Simulation summary

When KNaCdO2 (No. 12) is calculated with r2SCAN, the total magnetic moment per atom is 0.0 μ_B/atom.
We ran r2SCAN on the W2N3(130) surface (No. 8) and found that its surface energy per unit area is 2.6 J m⁻².
We ran r2SCAN+rVV10 on the olivine-type Ca2GeO4(010) surface and found that its IE (semilocal DFT) is 5.95 eV and its semi-local DFT electron affinity (EA) is 1.67 eV.
When the SrGaGe(10-13) surface (No. 194) is calculated with r2SCAN+rVV10, the surface energy per unit area is 0.8 J m⁻².
When PdGe7Te16 (No. 82) is calculated with r2SCAN+rVV10, the ΔEf is 0.0 eV/atom.
We ran r2SCAN+rVV10 on Nb2Te3 (No. 11) and found that its shear modulus is 39 GPa and its elastic modulus (E) is 97 GPa.
We ran r2SCAN on Rb8Li8Mg7FeO16 (No. 8) (remark: the magnetic order is undecided) and found that its total magnetic moment per atom is 0.1 μ_B/atom.
When a neutral O vacancy (VO) in CaRuO4 (No. 60) (oxygen chemical potential at its upper limit) is calculated with r2SCAN, the ΔEf is 2.0 eV.
When NaZnP (P63/mmc) is calculated with r2SCAN, the average volume per atom is 20 Å³ per atom.
We ran r2SCAN on Sr3(AsO4)2 (No. 166) and found that its average volume per atom is 14 Å³ per atom.
We ran r2SCANh on Mg16In8AsP7N32 (No. 8) and found that its total magnetic moment per atom is 0.0 μ_B/atom.
We ran r2SCAN+rVV10 on RbCaBi (No. 129) and found that its average volume per atom is 42 Å³ per atom.
When YRhSi (No. 62) is calculated with r2SCAN, the average volume per atom is 18 Å³ per atom.
We ran r2SCAN+rVV10 on the tetragonal Pt2Si(001) surface and found that its surface energy per unit area is 1.9 J m⁻².
When Ag2GeTeO6 (No. 146) is calculated with HSE06, the computed energy gap is 2.0 eV.
When La(CN2)Cl (No. 11) is calculated with r2SCAN+rVV10, the total magnetic moment per atom is 0.0 μ_B/atom.
When a neutral O vacancy (VO) in Cr(SO4)F (No. 15) is calculated with r2SCAN+U, the change in net magnetic moment per vacancy is 0.00 Bohr magnetons.
We ran r2SCAN+rVV10 on AgCuAl2Te2Se2 (No. 5) and found that its compression modulus is 60 GPa.
We ran HSE06 on thortveitite (Sc2Si2O7) (No. 12) and found that its computed energy gap is 6.4 eV.
We ran r2SCAN on YCrTeO6 (No. 163) and found that its total magnetic moment per atom is 0.0 μ_B/atom.
We ran HSE06 on cubic pyrochlore Bi2Ti2O7 and found that its computed minimum vertical gap between the valence and conduction bands is 3.90 eV. When it is measured, the band gap is 3.0 eV.
We ran HSE06 on Sr3SnH2 (Cmcm) and found that its average volume per atom is 27 Å³ per atom.
When the Mo5C2(100) surface (No. 15) is calculated with r2SCAN, the WF is 4.0 eV.
We ran r2SCAN on the Ba2Zr3S8(021) surface (No. 12) and found that its surface energy per unit area is 0.5 J m⁻².